Task: estimate the r2SCAN+rVV10 on rev-vdW-DF2 geometries result for an ordered monolayer of the thiol C11H24S (R-SH → RS* + ½ H2, R = undecyl) on clean ruthenium (0001) surface (5.29 × 10¹⁴ molecules/cm², 1 per cell) (remark: not checked against measurements).
Answer: average reaction energy per adsorbate (uncoated surface and gas as reference, negative = favourable) -3.12 eV and φ (uncoated substrate) 5.16 eV

Task: estimate the BEEF-vdW on rev-vdW-DF2 geometries result for an ordered monolayer of the phosphonic acid C6H2F5O3P (R-PO(OH)2 → RPO3H* + ½ H2, R = pentafluorophenyl) on clean copper (111) surface (2.6 × 10¹⁴ molecules/cm², 1 per cell) (remark: not checked against measurements).
Answer: average reaction energy per adsorbate (uncoated surface and gas as reference, negative = favourable) -1.05 eV and φ (uncoated substrate) 4.99 eV

Q: What does r2SCAN+rVV10 on rev-vdW-DF2 geometries give for an ordered monolayer of the phosphonic acid C4H11O3P (R-PO(OH)2 → RPO3* + H2, R = butyl) on unmodified TiN (100) surface (3.74 × 10¹⁴ molecules/cm², 1 per cell) (remark: not checked against measurements)?
A: The average reaction energy per adsorbate (uncoated surface and gas as reference, negative = favourable) is -3.34 eV and the φ (uncoated substrate) is 2.79 eV.

Task: estimate the optB88-vdW on rev-vdW-DF2 geometries result for an ordered monolayer of the thiol C10H5F17S (R-SH → RS* + H*, R = 1H,1H,2H,2H-perfluorodecyl, H* on a surface anion) on pristine m-HfO2(-111) (3.44 × 10¹⁴ molecules/cm², 3 per cell) (remark: not checked against measurements; protons moved, so the layer isn't quite the equation's product).
Answer: average reaction energy per adsorbate (uncoated surface and gas as reference, negative = favourable) -2.46 eV

Task: estimate the rev-vdW-DF2 result for an ordered monolayer of the carboxylic acid C3H6O2 (R-COOH → RCOO* + H*, R = ethyl, H* on a surface anion) on bare α-Al2O3(0001) slab (2.56 × 10¹⁴ molecules/cm², 1 per cell) (remark: not checked against measurements).
Answer: average reaction energy per adsorbate (uncoated surface and gas as reference, negative = favourable) -2.34 eV and SAM formation energy per area vs the unfunctionalized surface and gas-phase precursor (favorable when negative) -6.0 eV/nm²

Q: What does r2SCAN+rVV10 on rev-vdW-DF2 geometries give for an ordered monolayer of the alcohol C18H38O (R-OH → RO* + ½ H2, R = octadecyl) on clean tungsten (110) surface (4.04 × 10¹⁴ molecules/cm², 2 per cell) (remark: not checked against measurements)?
A: The average reaction energy per adsorbate (uncoated surface and gas as reference, negative = favourable) is -3.13 eV and the φ (uncoated substrate) is 5.02 eV.

Task: estimate the r2SCAN+rVV10 on rev-vdW-DF2 geometries result for an ordered monolayer of the carboxylic acid C19H38O2 (R-COOH → RCOO* + ½ H2, R = octadecyl) on clean molybdenum (110) surface (4.09 × 10¹⁴ molecules/cm², 2 per cell) (remark: not checked against measurements; a carboxylate has bent over, and binds through its carbon too).
Answer: average reaction energy per adsorbate (uncoated surface and gas as reference, negative = favourable) -3.96 eV

Task: estimate the rev-vdW-DF2 result for an ordered monolayer of the alkene C13H26 (Si-H* + R-CH=CH2 → Si-CH2CH2R*, R = undecyl) on dimerized Si(100)-(2×1) with each dimer atom's dangling bond saturated by one H (3.38 × 10¹⁴ molecules/cm², 2 per cell) (remark: not checked against measurements).
Answer: average reaction energy per adsorbate (uncoated surface and gas as reference, negative = favourable) -2.29 eV and SAM formation energy per area vs the unfunctionalized surface and gas-phase precursor (favorable when negative) -7.7 eV/nm²